Ni$_{7}$Co$_{4}$Fe (001) (P$\bar{1}$) was studied in DFT-r2SCAN, where its r2SCAN-calculated adsorption energy E$_{ads}$ for H$_{2}$O equals -0.53 eV.